According to rev-vdW-DF2, an ordered monolayer of the aminosilane C15H35NSi (O-H* + R-SiMe2(NMe2) → O-SiMe2R* + HNMe2, R = undecyl) on (0001) plane of low quartz (α-SiO$_2$) with a silanol number of 9.7 OH/nm² (all geminal) (remark: not checked against measurements; a small difference, which magnifies errors) has an incremental reaction energy per added molecule (1.95 → 2.44 nm⁻², negative if exothermic) of -0.7 eV and an incremental reaction energy per added molecule (2.44 → 3.25 nm⁻², negative if exothermic) of 0.1 eV. At the RPBE//r2SCAN+rVV10 level, an inhibitor layer of phenol (bound by phenol → C6H5O* + ½ H2) on clean (110) facet of Mo (simulation cell cross-section 1.54 nm²) (remark: r2SCAN+rVV10 missed its lab check on layers' densities and losses) shows a ΔE$_{rxn}$ per added molecule, 0 → 0.7 nm⁻² of -1.13 eV, a ΔE$_{rxn}$ per added molecule, 0.7 → 1.3 nm⁻² of -1.14 eV, a ΔE$_{rxn}$ per added molecule, 1.3 → 2 nm⁻² of -1.81 eV and a ΔE$_{rxn}$ per added molecule, 2 → 2.6 nm⁻² of -0.37 eV. At the rev-vdW-DF2//r2SCAN+rVV10 level, an inhibitor layer of aniline (bound by aniline → C6H6N* + ½ H2) on clean (111) facet of Cu (simulation cell cross-section 1.48 nm²) (remark: r2SCAN+rVV10 missed its lab check on layers' densities and losses; the full layer is unfavourable at 200 °C and 100 Pa) shows a ΔE$_{rxn}$ per added molecule, 4.7 → 5.4 nm⁻² of 0.33 eV and a ΔE$_{rxn}$ per added molecule, 5.4 → 6.1 nm⁻² of 4.94 eV. According to rev-vdW-DF2, an ordered monolayer of the silanetriol C2H8O3Si (O-H* + R-Si(OH)3 → O-Si(OH)2R* + H2O, R = ethyl) on β-Si$_3$N$_4$(0001) terminated with 6.0 OH nm⁻² and 6.0 NH nm⁻² (remark: not checked against measurements; the silanes aren't cross-linked; a small difference, which magnifies errors) has an incremental reaction energy per added molecule (2.00 → 4.00 nm⁻², negative if exothermic) of -0.5 eV. According to HSE06-D3(BJ)//r2SCAN+rVV10, an inhibitor layer of HCOOH (bound by HCOOH + OH* → CHO2* + H2O) on amorphous HfO$_2$ with 6.7×10¹⁴ OH/cm² (simulation cell cross-section 1.19 nm²) (remark: r2SCAN+rVV10 missed its lab check on layers' densities and losses; one patch of a glass that a learned potential made) has a ΔE$_{rxn}$ per added molecule, 5 → 5.9 nm⁻² of -0.12 eV and a ΔE$_{rxn}$ per added molecule, 5.9 → 6.7 nm⁻² of 0.33 eV. At the rev-vdW-DF2 level, an ordered monolayer of the alkyne C6H10 (R-C≡CH → RCC* + ½ H2, R = butyl) on bare Ru(0001) (remark: not checked against measurements; a small difference, which magnifies errors) shows an incremental reaction energy per added molecule (3.97 → 4.54 nm⁻², negative if exothermic) of -2.2 eV and an incremental reaction energy per added molecule (4.54 → 5.29 nm⁻², negative if exothermic) of -2.7 eV. At the rev-vdW-DF2 level, an ordered monolayer of the silanetriol C12H12O3Si (O-H* + R-Si(OH)3 → O-Si(OH)2R* + H2O, R = biphenyl-4-yl) on hydroxylated α-Al$_2$O$_3$(0001) (15.3 bridging OH/nm²) (remark: not checked against measurements; the silanes aren't cross-linked; a small difference, which magnifies errors) shows an incremental reaction energy per added molecule (3.41 → 5.11 nm⁻², negative if exothermic) of 2.4 eV. At the r2SCAN+rVV10 on rev-vdW-DF2 geometries level, an ordered monolayer of the thiol C12H10S (R-SH → RS* + H*, R = biphenyl-4-yl, H* on a surface anion) on pristine (111) face of Cu$_2$O (remark: not checked against measurements; a non-stoichiometric surface may be more stable; a small difference, which magnifies errors; at one density or more, the molecules pull a cation off the surface, and may etch it; at one density or more, includes a rearrangement of the surface) shows an incremental reaction energy per added molecule (3.23 → 4.84 nm⁻², negative if exothermic) of -1.5 eV. At the RPBE//r2SCAN+rVV10 level, an inhibitor layer of butylsilane (bound by SiH3(nBu) → SiC4H11* + ½ H2) on bare TiN(100) (1.78 nm² cell) (remark: r2SCAN+rVV10 missed its lab check on layers' densities and losses) shows a ΔE$_{rxn}$ per added molecule, 0 → 0.6 nm⁻² of 0.51 eV, a ΔE$_{rxn}$ per added molecule, 0.6 → 1.1 nm⁻² of 0.68 eV, a ΔE$_{rxn}$ per added molecule, 1.1 → 1.7 nm⁻² of 0.55 eV and a ΔE$_{rxn}$ per added molecule, 1.7 → 2.2 nm⁻² of 0.94 eV. According to r2SCAN+rVV10 on rev-vdW-DF2 geometries, an ordered monolayer of the amine C6H7N (R-NH2 → RNH2*, R = phenyl) on bare W(110) (remark: not checked against measurements; a small difference, which magnifies errors) has an incremental reaction energy per added molecule (3.54 → 4.04 nm⁻², negative if exothermic) of -2.2 eV and an incremental reaction energy per added molecule (4.04 → 4.72 nm⁻², negative if exothermic) of 1.0 eV. According to rev-vdW-DF2, an ordered monolayer of the phosphonic acid C18H39O3P (R-PO(OH)2 → RPO3H* + H*, R = octadecyl, H* on a surface anion) on bare wurtzite ZnO(10-10) (remark: not checked against measurements; a small difference, which magnifies errors; at one density or more, protons moved, so the layer isn't quite the equation's product) has an incremental reaction energy per added molecule (2.39 → 2.98 nm⁻², negative if exothermic) of -4.3 eV. According to rev-vdW-DF2, an ordered monolayer of the alkene C14H12 (Si-H* + R-CH=CH2 → Si-CH2CH2R*, R = biphenyl-4-yl) on H/Si(111) (1 ML, on-top sites) (remark: not checked against measurements; a small difference, which magnifies errors) has an incremental reaction energy per added molecule (3.13 → 3.91 nm⁻², negative if exothermic) of -2.7 eV and an incremental reaction energy per added molecule (3.91 → 5.21 nm⁻², negative if exothermic) of -0.5 eV.